DFT results

Compound & Symmetry & Case & Functional & Remark & Result \\
\hline
orthorhombic TiMg$_{2}$SiN$_{4}$ & #31 & oxygen-for-nitrogen substitution (O$_{\mathrm{N}}$) (site 1 of 3), 1-in-16 replacement & SCAN & - & total magnetic moment per cell 1 μB; largest on-site spin moment 0.803 μB \\
monoclinic Cd$_{6}$Te$_{4}$SSe & #8 & - & Stillinger-Weber (force field) & - & average volume per atom 31.2 Å³ per atom \\
(110) tetragonal In$_{2}$GeS surface & #122 & 6.3 Å thick & sX-LDA & - & valence band maximum below the vacuum level 4.95 eV \\
(11$\bar{2}$0) trigonal SnAgCsCl$_{6}$ surface & #149 & 10.2 Å thick & HSEsol & doubtful: it includes the strain energy of another functional's geometry & E$_{surf}$ 0.20 J m-2 \\
Cu2Sb2S5 & - & Ti substituting for Sb in a sheet, 1 in 8 & DFT (r2SCAN) & doubtful: the cells may differ in a second way, such as a distortion that only some of them made, so their differences needn't come from the stated change & substitution energy E$_{sub}$ -4.05 eV \\
(100) monoclinic Ti$_{4}$CO$_{5}$ surface & #12 & 12.2 Å thick & MACE-MPA-0 (machine-learned potential) & - & E$_{surf}$ 0.84 J m-2 \\
HfPt4Se10 & P-3m1 & neutral Se interstitial, 45-atom cell & SOGGA & - & N(E) within ~0.4 eV of E$_{F}$ 0.239 states/eV per atom \\
trigonal Cd$_{2}$RbCsP$_{2}$ & #164 & - & DFT (PBEsol) & - & Θ$_{D}$ (elastic) 222.8 K \\
A15 Cr$_{3}$Ge & - & tin-for-germanium substitution (Sn$_{\mathrm{Ge}}$), 1-in-8 replacement & DFT (r2SCAN) & - & substitution energy E$_{sub}$ 1.80 eV \\
La2Pd6Sn & P-3 & neutral La interstitial, 27-atom cell, from the pure elements & r2SCAN+SOC & doubtful: it includes the strain energy of another functional's geometry & defect formation enthalpy ΔH$_{f}$ 2.44 eV \\
ZnGePAs & Cc & Te substituting for P, 1 in 8 & PET-OMat-S (machine-learned potential) & - & substitution energy E$_{sub}$ 0.57 eV \\
(101) tetragonal PtMo$_{4}$Ta$_{5}$ surface & #123 & 12.6 Å thick & DFT (r2SCAN) & doubtful: the cells may differ in a second way, such as a distortion that only some of them made, so their differences needn't come from the stated change & work function φ 3.77 eV \\